Compound & Symmetry & Case & Method & Result \\
\hline
ordered Ta$_{0.5}$Nb$_{0.5}$Au$_{4}$ & Cmmm & - & vdW-DF-cx & average DOS within approximately ±0.2 eV of the Fermi level 0.462 states/eV per atom \\
Ni6AgSb & P-6m2 & - & hybrid DFT (HSE06) & average DOS within approximately ±0.2 eV of the Fermi level 0.225 states/eV per atom; spin polarisation near the Fermi level -18.57 %; maximum atom-resolved spin moment 0.833 μB \\
intermetallic LuCu$_{4}$In & F$\bar{4}$3m & - & hybrid DFT (HSE06) & average DOS within approximately ±0.2 eV of the Fermi level 0.083 states/eV per atom \\
intermetallic Nb$_{2}$V$_{3}$Ni & R$\bar{3}$m & - & WC & average DOS within approximately ±0.2 eV of the Fermi level 1.226 states/eV per atom \\
BaMgPd2Zn2 & P-3m1 & +0.5% biaxial strain in the (11-20) plane & hybrid DFT (HSE06) & average DOS within approximately ±0.2 eV of the Fermi level 0.338 states/eV per atom; strain energy E$_{s}$ 0.227 meV per atom; mean in-plane stress (negative in compression) 0.373 GPa \\
intermetallic Ca$_{2}$Rh$_{3}$Mg & R$\bar{3}$m & - & DFT (r2SCAN) & average DOS within approximately ±0.2 eV of the Fermi level 0.664 states/eV per atom \\
yttrium gold boride (YAu$_{3}$B$_{2}$) & P6/mmm & - & r2SCAN-L & average DOS within approximately ±0.2 eV of the Fermi level 0.546 states/eV per atom \\
intermetallic V$_{2}$WNb$_{2}$ & R$\bar{3}$m & - & OFR2 & average DOS within approximately ±0.2 eV of the Fermi level 1.316 states/eV per atom \\
fcc Ir & Fm-3m & +1.6% uniaxial strain along [110] & HISS & average DOS within approximately ±0.2 eV of the Fermi level 0.644 states/eV per atom; mean Fermi velocity ⟨v$_{F}$⟩ 10.11 10⁵ m/s \\
ordered Cs$_{0.5}$Na$_{0.5}$SnSb & P$\bar{3}$m1 & - & vdW-DF-cx & average DOS within approximately ±0.2 eV of the Fermi level 0.483 states/eV per atom \\
intermetallic SrPt$_{2}$ZnCd & I$\bar{4}$m2 & at the lattice parameters of SrPt$_{2}$ZnIn & DFT (LDA) & average DOS within approximately ±0.2 eV of the Fermi level 0.379 states/eV per atom \\
epsilon-Au$_{3}$In & - & ε_[001] = -3%, uniaxial & DFT (PBEsol) & average DOS within approximately ±0.2 eV of the Fermi level 0.328 states/eV per atom; uniaxial stress (+ tensile, − compressive) -1.882 GPa \\
intermetallic TiRu$_{2}$RhAl$_{2}$ & Cmmm & - & optB86b-vdW & average DOS within approximately ±0.2 eV of the Fermi level 0.412 states/eV per atom \\
hafnium titanium silicide (HfTiSi) & P4/nmm & - & HISS & average DOS within approximately ±0.2 eV of the Fermi level 0.581 states/eV per atom; G$_{VRH}$ 82.98 GPa; VRH Young's modulus 210.9 GPa; elastic modulus C$_{11}$ 218.9 GPa; elastic modulus C$_{12}$ 115.3 GPa; elastic modulus C$_{13}$ 98.47 GPa \\
Zr2Cd3 & P4/nmm & on the lattice of Zr2Au3 & HSE12s & average DOS within approximately ±0.2 eV of the Fermi level 0.886 states/eV per atom \\
zirconium niobium molybdenum nitride (Zr$_{2}$NbMoN$_{4}$) & Pmm2 & - & DFT (r2SCAN) & average DOS within approximately ±0.2 eV of the Fermi level 0.432 states/eV per atom \\